{"formula": "4H-SiC", "sg": "P63mc", "case": "Be on Si's site next to P on C's site, 4H polytype, charge 0, spin 1/2, on the hexagonal site of Si and the quasi-cubic site of C, about C1 symmetry, nucleus: C with 1 Be at 1.85 Å and 3 Si at 1.86 to 1.88 Å, 2.91 Å from the atom with the most spin", "xc": "HSE06", "¹³C hyperfine tensor eigenvalue with the smallest absolute value [MHz]": 18.0, "middle principal component of the carbon-13 HFC tensor (ordered by magnitude) [MHz]": 18.2, "A(¹³C) principal value (largest in magnitude) [MHz]": 73.6, "core polarisation term of the ¹³C isotropic HFCC [MHz]": -20.9}